According to r2SCAN, NaScTi2Se2S4 [C2/m, no. 12] has a bulk modulus of 30 GPa.
At the r2SCAN+U level, the calcium manganese fluoride CaMnF4 [P4/mmm, no. 123] shows a shear modulus of 31 GPa and a Young's modulus of 85 GPa.